Q: What does mBEEF give for PtCd2In (space group P4/mmm)?
A: The volume is 18.9 Å³ per atom.

Q: What does DFT-PBEsol give for Mg3ZnSe4 (space group P-43m)?
A: The volume is 25.2 Å³ per atom.

Task: estimate the SevenNet-l3i5 (machine-learned potential) result for TiRh7 (space group Fm-3m).
Answer: volume 14.3 Å³ per atom

Task: estimate the DFT-HSE06 result for Y₂Co₂RhGe (space group C2/m).
Answer: volume 16.2 Å³ per atom

Q: What does DFT-HSE06 give for TaNb₂C (space group P6₃/mmc)?
A: The volume is 15.2 Å³ per atom.

Q: What does DFT (LDA) give for La3CoSn (space group Pm-3m) (-1.6% biaxial strain in the (111) plane)?
A: The volume is 27.5 Å³ per atom.

Q: What does PET-OMat-S (machine-learned potential) give for InGa₂BP₄ (space group R3m) (-0.5% biaxial strain in the (0001) plane)?
A: The volume is 19.6 Å³ per atom.

Q: What does DFT (LDA) give for SbInO3 (space group Pnma)?
A: The volume is 13.1 Å³ per atom.